| formula | symmetry | case | theory | computed band gap Eg [eV] | lab value |
|---|---|---|---|---|---|
| cubic SrHfO3 | Pm-3m | at 3 GPa | HSE06 | 5.31 | SrHfO3 (cubic perovskite, Pm-3m) at ambient pressure: band gap 6.1 eV |
| wurtzite SiGe | - | under biaxial strain of +4.5% in the (0001) plane, other dimensions fixed | PBE | 0.00 | Si0.5Ge0.5 (alloy, amorphous): optical gap 1.43 eV (film, hydrogenated a-Si,Ge:H, about 50 at.% Ge, magnetron sputtered, Tauc plot) |